First-principles data

the ScPt(110)/CoAl2O4(110) contact was studied in r2SCAN+rVV10 with HSE06 band edges (remark: this method failed a lab check: a barrier's change between two metals on one substrate), where its Ec − EF at the interface equals 2.67 eV and its EF − Ev at the interface equals 2.41 eV. the NbGe2(0001)/RuGa2(010) contact was studied in r2SCAN+rVV10 with HSE06 band edges (remark: this method failed a lab check: a barrier's change between two metals on one substrate), where its Ec − EF at the interface equals 0.747 eV and its EF − Ev at the interface equals -0.157 eV.